decomposition of surface-bound N2O to surface-bound NO and N on Ru(0001) with 9.8 coadsorbed CO per nm², 1.02 nm² cell by rev-vdW-DF2 (remark: this method missed its lab check on clean surfaces' barriers; the barrier may be too high, as the path starts above the reactants' lowest state) -> E_TS − E_IS, with the adsorbed reactant as initial state 0.24 eV, E_TS − E(separately adsorbed products) 1.91 eV, TS energy vs. gas-phase reactant -0.58 eV, coverage-induced shift of the transition-state energy from its clean-surface value, both relative to the gas phase 0.59 eV
an O vacancy near the interface of amorphous HfO2 on monolayer WSe2, 6.3 Å into the amorphous HfO2 from interface 1, total charge 0, reaction: among the atoms of the O vacancy + H2, a step that breaks Hf-O, Hf-O, Hf-O and Hf-H and forms Hf-H and Hf-O by HSE06+D3(BJ) + transition-state theory with a kT/h prefactor (remark: one path at one site in one model; a more direct path may be much lower; the start differs between HSE06 and r2SCAN; not checked against measurements) -> decadic logarithm of the forward rate constant in 1/s, corrected for zero-point energy, at 125 °C 10.3, decadic logarithm of the forward rate constant in 1/s, corrected for zero-point energy, at 400 °C 11.6
Aurivillius-phase strontium bismuth tantalum oxide (Cmc21, No. 36), Pt_Ta by r²SCAN with HSE06 band edges (remark: a charge may not be stable; such peaks were too low in GaN) -> PL band maximum ħω_max for radiative capture of a CBM electron in charge state 0 1.82 eV
Cu on 1L 1T-HfSe2 (one adsorbed atom) by r²SCAN+rVV10 (remark: this method missed its lab check on barriers; may depend on the cell and k-mesh) -> E_a for hopping along the fast-diffusion direction 0.595 eV
aqueous scission of the germanium–oxygen bond in Ge(OH)-OGeOH (a molecular model for GeO) by HF in the presence of H3O⁺, 3 further explicit waters, etchant at 1 mol/L, its parts already together, associative path by PBE0-D3(BJ)/SMD//B3LYP-D4 (remark: this method missed its lab check) -> Gibbs free energy of activation ΔG‡ at 25 °C for the greatest climb from the reactants or any previously reached minimum 30.8 kJ/mol, log10 of the pseudo-first-order Eyring rate constant per bond in s⁻¹ at 25 °C and 1 mol/L preassociated etchant 7.4
β-gallium sesquioxide (C2/m, No. 12), Ca_Ga-v_O pair, charge +2, spin 1/2, on the Ga site with 4 O at a mean 1.84 Å and the O site with 3 Ga at a mean 1.91 Å, about C1 symmetry, nucleus: Ga with 6 O at 1.92 to 2.08 Å, 2.06 Å from the atom with the most spin by DD-PBE0 on HSE06 geometries (remark: the sign means little, as η is near 1) -> ⁶⁹Ga nuclear quadrupole coupling eQV_zz/h -13.2 MHz
NH2/NH-terminated β-Si3N4(0001) (6.0 NH2/nm², 6.0 NH/nm²), etch step (*N)2SiF2 + HCl(g) + NH3(g) → (*N)SiClF2 + *NH + NH3(g) (HCl breaking the Si-N back bond, with NH3 as the proton's relay; once the site has reacted with 1 HF; the site also has a dative bond to *NH2), 1.50 nm² cell by HSE06-D3(BJ)//r²SCAN+rVV10 (remark: not checked against measurements; other bonds change too) -> reaction energy ΔE_r (free reactants → free products) -0.49 eV, E(separated products) − E(separated reactants) at the best site found -0.95 eV, ΔE_rxn from isolated reactants to adsorbed products (before desorption) -0.46 eV
4H-carborundum, substitutional magnesium on the silicon site neighboring substitutional vanadium on the silicon site, 4H polytype, charge +1, spin 1, on the hexagonal site of Si and the quasi-cubic site of Si, about Cs symmetry, nucleus: Si with 4 C at 1.85 to 1.88 Å, 1.85 Å from the atom with the most spin, mean of 2 alike by r²SCAN on HSE06 geometries -> N↑ − N↓ in the atom's Voronoi cell 0.002 electrons
gaseous ZnEt(tBu), name: (tert-butyl)(ethyl)zinc by binary-encounter-Bethe (BEB) theory on G0W0 levels//ωB97X-D3(BJ) (remark: not checked against measurements) -> total electron ionization cross section at 10 eV 0.323 Å², total electron ionization cross section at 12 eV 0.979 Å², total electron ionization cross section at 15 eV 3.14 Å², total electron ionization cross section at 20 eV 7.84 Å², total electron ionization cross section at 30 eV 14.6 Å², total electron ionization cross section at 50 eV 20.0 Å²
InGaZnO4 (P2/m), vanadium (V, which isn't a vacancy) on Ga's site, Ga and Zn ordered in rows, charge 0, spin 1, about Cs symmetry, nucleus: In with 6 O at 2.15 to 2.21 Å, 3.63 Å from the atom with the most spin, mean of 2 alike by PBEsol on HSE06 geometries (remark: the isotropic part lacks core polarization) -> isotropic hyperfine coupling constant a_iso for ¹¹⁵In 74.0 MHz, axial hyperfine parameter b for indium-115 (with A∥ = a + 2b) 1.00 MHz
α-Al2O3 (R-3c), C on O's site next to Mg on Al's site, charge +1, atom: C with 2 O at 1.55 to 1.59 Å, 2 Al at 2.02 to 2.06 Å and 1 Mg at 2.13 Å, part of the defect by DFT (r2SCAN) -> ground-state q_Bader(C) -0.52 e
t-ZrO2:Al (P42/nmc) with 12.5% Al on the cation sublattice and 3.12% charge-compensating V_O on the O sublattice, clamped to the polar phase's (111) plane at +2% biaxial strain, in its own lowest orientation, one quasi-random Zr28Al4O62 cell by r²SCAN+rVV10 (remark: the tetragonal cell is distorted, and is tetragonal only on average) -> mean atomic charge of Al from Bader analysis 2.58 e, mean atomic charge of Zr from Bader analysis 2.69 e, mean atomic charge of O from Bader analysis -1.38 e
baddeleyite (zirconium(IV) oxide), Cl_O-Nb_Zr pair, charge -1, spin 1/2, on the O site with 3 Zr at a mean 2.09 Å, about C1 symmetry, nucleus: Zr with 7 O at 2.11 to 2.31 Å, 3.02 Å from the atom with the most spin by r²SCAN on HSE06 geometries (remark: not checked against measurements) -> quadrupolar coupling constant of ⁹¹Zr -9.98 MHz
surface reaction CH2NH_ads → CH2_ads + NH_ads at the Si/Ti-terminated (0001) surface of Ti5Si3 by r²SCAN+rVV10//rev-vdW-DF2 (remark: not checked against measurements; run without spin, with rev-vdW-DF2's change with spin added; the program warned about an electronic state) -> Δ_rE for separately adsorbed species -1.79 eV
water-solvated Si(CH3)3-H, before any attack on the bond shown by the dash by B3LYP-D4/C-PCM -> d(Si–H) for the bond to the leaving group 1.496 angstrom
cation-codoped polar orthorhombic Hf0.5Zr0.5O2 containing Y (6.25% of cation sites) and W (3.12% of cation sites), stress-free, one quasi-random Zr15Hf14Y2WO64 cell, uniform polarization reversal with oxygen crossing the cation planes, through Pbcm by DFT (r2SCAN) (remark: the same calculation in r2SCAN+rVV10 missed its lab check; real films switch at far lower fields) -> intrinsic coercive field from the maximum slope of the switching path, forward 16.9 MV/cm, theoretical intrinsic coercivity from the steepest slope of the polarization-reversal path, backward 16.7 MV/cm
amorphous InGaZnO_x (In/Ga/Zn molar ratio 10/1/1), O atom (bonded to 4 In; 2.82 Å from the defect) at an O vacancy holding one H (charge -1; as H on metal; the missing O was bonded to 4 In; nearest metals In at 1.7 Å, In at 1.9 Å, In at 2.6 Å, In at 2.6 Å and In at 4.0 Å) by DFT (r2SCAN) (remark: such values missed their lab check; a learned potential made the glass; it may ionize in a larger cell; metals trap two of the electrons, and in HSE06 such forms are almost never as stable as charge +1) -> C_Q(¹⁷O) 2.76 MHz, EFG asymmetry parameter η 0.58
amorphous Ga-Zn-O with Ga:Zn = 5:1, O atom (bonded to 3 Ga; 2.84 Å from the defect) at an O vacancy (charge +2; the missing O was bonded to 3 Ga and 1 Zn; nearest metals Zn at 2.3 Å, Ga at 2.4 Å, Ga at 2.5 Å, Ga at 2.6 Å and Ga at 3.2 Å) by HSE06 on r²SCAN geometries (remark: such values missed their lab check; a learned potential made the glass; includes a lasting rearrangement of the glass) -> C_Q(¹⁷O) 5.61 MHz
an O vacancy near the interface of nitrided SiO2 on the polar faces of 4H-SiC, 0.4 Å into the amorphous SiO2 from interface 1, the Si face, (0001), of 4H-SiC against nitrided SiO2, total charge 0, reaction: Si-Si + NH3 → Si-NH2 + H-Si by hybrid DFT (HSE06) (remark: one path at one site in one model; an end point may not be fully relaxed; may include a change elsewhere in the stack; the path dips below its start; not checked against measurements) -> energy of the reaction-path starting point relative to the neutral site and NH3 at infinite separation 0.26 eV
wurtzite GaN alloyed with Zn and Ti at 8.33% and 8.33% of the cation sites, respectively, (0001) film at 0% biaxial strain, one quasi-random Ga40Zn4Ti4N48 cell, lowest unconstrained path found for polarization reversal in 48 formula units by r²SCAN+rVV10 -> volume per cation at the transition state 23.26 Å³, c/a ratio at the saddle point 1.646, calculated energy gap (at the transition state) 1.9 eV
HfO2/SiO2 on strained Si0.5Ge0.5(001) with the in-plane lattice constant of Si, Hf atom (bonded to 7 O at 2.07 to 2.30 Å; 4.0 Å into the amorphous HfO2 from the SiO2/HfO2 interface nearest the channel's upper face) in a stack by PBEsol ΔSCF on HSE06 geometries (remark: atoms' shifts narrowly missed their lab check; one small model of the interface; the alloy is an ordered stand-in; a final state kept from drawing electrons into an empty level; the frozen core made Hf's shifts 21% too large in test molecules) -> ΔE_B(Hf 4f) referenced to the average line position inside the a-HfO2 layer 0.07 eV, initial-state contribution to the Hf 4f core-level shift relative to the mean line inside the amorphous HfO2 0.07 eV, screening contribution to the Hf 4f binding energy shift relative to the average in the amorphous HfO2 interior 0.00 eV
Si_Se point defect in a free-standing Cairo-pentagonal PdSe2 monolayer by hybrid DFT (HSE06) (remark: a hybrid suits the metal reservoir poorly; not checked against measurements) -> formation energy when neutral (from diamond-structure Si and solid Se) 0.68 eV
amorphous InGaZnO_x (In/Ga/Zn molar ratio 1/2/1), Ga atom (bonded to 4 O; 2.45 Å from the defect) at interstitial H (charge +1; as a hydroxyl; nearest metals Ga at 2.4 Å, Ga at 2.5 Å, In at 2.6 Å, Ga at 2.7 Å and In at 3.0 Å) by DFT (r2SCAN) (remark: such values missed their lab check; a learned potential made the glass) -> NQCC C_Q for Ga-71 30.7 MHz, EFG asymmetry parameter η 0.04
Ir(111) surface reaction Ir(cyclo[CH2CHCHCHCHCH])(MeCp)* → Ir(MeCp)* + cyclo[CH2CHCHCHCHCH]* by harmonic transition-state theory on r²SCAN+rVV10//rev-vdW-DF2 (remark: the same calculation in rev-vdW-DF2 missed its lab check on barriers; an adsorbate's ring lies on the surface, and has nearly left its metal; the barrier may be far too high, as the path may not begin at the reactant's lowest pose) -> log₁₀ of the forward rate constant k_f (s⁻¹) at 200 °C 5.6, log₁₀ of the forward rate constant k_f (s⁻¹) at 300 °C 7.1, log₁₀ of the forward rate constant k_f (s⁻¹) at 400 °C 8.2
H transfer to the surface (SiH4* → SiH3* + H*) on the Si-terminated NbSi2(10-12) slab with a preadsorbed I layer of 5.2 atoms nm⁻², 1.53 nm² cell by RPBE//rev-vdW-DF2 (remark: the layer rearranges into a higher form than its reference, and a lower one may exist; an adsorbed state may be short-lived; the surface itself rearranges) -> E_TS − E(separately adsorbed products) 0.82 eV
amorphous Ga-Zn-O with Ga:Zn = 1:1, O atom (bonded to 1 Ga and 2 Zn at 1.84 to 1.95 Å), defect-free, quenched sample 5 by HSE06 on r²SCAN geometries (remark: such values missed their lab check; a learned potential made the glass) -> C_Q(¹⁷O) 5.49 MHz
substrate-free HfO2 film with a thickness of 6 cation layers, cut parallel to the (100) plane of the polar Pca21 crystal, polar axis c, 1×2 cell, bare, doped with 1 Ti for Hf per 51 Å² cell, dopants in the outermost cation layer by r²SCAN+rVV10 (remark: not checked against measurements) -> mean doping-induced bond-vector change in cation layer 1 from the dopant-side face 0.52 angstrom, mean doping-induced bond-vector change in cation layer 2 from the dopant-side face 0.23 angstrom, mean doping-induced bond-vector change in cation layer 3 from the dopant-side face 0.09 angstrom, mean doping-induced bond-vector change in cation layer 4 from the dopant-side face 0.02 angstrom, mean doping-induced bond-vector change in cation layer 5 from the dopant-side face 0.01 angstrom, mean doping-induced bond-vector change in cation layer 6 from the dopant-side face 0.01 angstrom
amorphous InGaZnO_x (In/Ga/Zn molar ratio 1/3/6), O atom (neighbours Ga at 1.93 Å (which has 3 O), Zn at 1.98 Å (4 O), Zn at 2.02 Å (4 O), Zn at 2.05 Å (4 O); 3.9 Å from the defect) at an O vacancy holding one H (charge -1; as H on metal; the missing O was bonded to 1 Ga and 3 Zn; nearest metals Ga at 1.8 Å, Zn at 2.0 Å, Zn at 2.0 Å, Zn at 2.6 Å and In at 3.3 Å) by HSE06 ΔSCF on r²SCAN geometries (remark: not checked against measurements; a learned potential made the glass; it may ionize in a larger cell; metals trap two of the electrons, and in HSE06 such forms are almost never as stable as charge +1; without the cell's charged background, about 0.2 eV higher per unit of positive charge) -> O 1s chemical shift in binding energy, referenced to the average of all O sites in the defect-free film -0.35 eV
Hf diffusion along the Σ5 (210)[001] symmetric tilt grain boundary in fcc Rh by DFT (PBEsol) (remark: the same calculation in r2SCAN missed its lab check) -> solute segregation energy from the preferred site in bulk rhodium (negative for binding) -0.60 eV
(100)-(2×1) Si0.5Ge0.5 with one Cl on each dimer atom, etch step Cl(g) → Cl (on its neighbour Si), with none of the surface's bonds parted (the first reaction of Cl• near the Ge-Si back bond of (*Si)2(*SiCl)GeCl), near the site: one Si atom starts bonded to Si at 2.35, Ge at 2.38, Ge at 2.40, Ge at 2.40 Å, 1.22 nm² cell by rev-vdW-DF2//r²SCAN+rVV10 (remark: r2SCAN+rVV10 missed its lab check on barriers; another bond may react more easily; its electronic state is in doubt; one random arrangement of the alloy; semilocal DFT tends to lower or remove radicals' barriers; the etchant has already bound at the start; the saddle may be that of another motion; without the halogen atom's spin-orbit coupling) -> transition-state energy vs. reactants at infinite separation -1.75 eV
amorphous In-Ga-O with In:Ga = 1:1, O atom (neighbours Ga at 1.83 Å (which has 4 O), Ga at 1.92 Å (4 O), Ga at 1.96 Å (3 O); 3.3 Å from the defect) at an O vacancy (charge 0; the missing O was bonded to 3 In and 1 Ga; nearest metals Ga at 1.6 Å, In at 2.1 Å, In at 2.6 Å, In at 2.6 Å and Ga at 3.6 Å) by LAK ΔSCF on r²SCAN geometries (remark: not checked against measurements; a learned potential made the glass) -> O 1s chemical shift in binding energy, referenced to the average of all O sites in the defect-free film 0.83 eV
IrAl (Pm-3m, No. 221), random substitution of aluminum by silicon, 2.8 per 100 lattice sites, or 6% of the Al sites by DFT (PBEsol) -> atomic RMSD from ideal lattice sites 0.03 angstrom, max. principal strain vs. ideal crystal of equal volume, any cell, ±2 % points 0.1 %